crystal	symmetry	case	functional	remark	result
C15H26O3S	P1	at 0.5 GPa	rVV10	-	hole effective mass (harmonic mean over directions) 4.237 mₑ
LiGaS2 (lithium thiogallate)	Amm2	-	r²SCAN	-	configurational energy (I-42d ordering taken as zero) 138.5 meV/atom
CoAg2Al2	R3m	no spin	GGA-PBEsol	-	a 2.810 angstrom; ρ 7.434 g/cm3; ⟨dNN⟩ 2.606 angstrom
Ag2PbGeO4	I222	at 12 GPa	SevenNet-0 (machine-learned potential)	-	atomic volume 13.6 A^3/atom
LaCuN3	R-3m	on the lattice of LaCuO3	GGA-PBEsol	-	electronic density of states near the Fermi level (within about 0.4 eV) 0.701 states/eV per atom
ordered Hf0.25Zr0.75CoPtIn	P-43m	spins parallel	r²SCAN	doubtful	atomic volume 17.0 A^3/atom
CaGe4O9	C2	-0.5% biaxial strain in the (010) plane	rigid-ion Morse (force field)	-	energy difference ΔE with respect to the unstrained lattice 0.455 meV/atom; average in-plane stress (σxx + σyy)/2 (tensile > 0) -1.110 GPa
CoVAl	I4mm	-	RPA@PBEsol	doubtful: it includes the strain energy of another functional's geometry	formation enthalpy -0.25 eV/atom
Ni2PtCo3FeMn	P2/m	-	HSE12	-	calculated band gap Eg 0.00 eV
TaMnNi2O6	R3	-	SevenNet-l3i5 (machine-learned potential)	without LO-TO splitting	highest phonon wavenumber at q = 0 (without LO–TO splitting) 734 cm⁻¹
AgLuCa2Te4	P2/m	-	MS2	-	calculated Eg^dir 1.079 eV
AlCo2Ta2	P4/mbm	-	GGA-PBEsol	without LO-TO splitting	highest phonon wavenumber at q = 0 (without LO–TO splitting) 327 cm⁻¹
CaTiF6	R-3	-	HSE	-	calculated band gap Eg 7.12 eV
Gd2Co2B3C	P1	at 6 GPa	GGA-PBEsol	-	calculated band gap Eg 0.00 eV
SnNiRu2Si2	P4/mmm	-	r²SCAN	-	formation enthalpy -0.31 eV/atom
ErTiSi	P4/nmm	+2.4% biaxial strain in the (110) plane, other dimensions held	GGA-PBEsol	doubtful: the cells may be in different spin or electronic states, so their differences needn't come from the stated change	net spin moment 0.93 Bohr magnetons per atom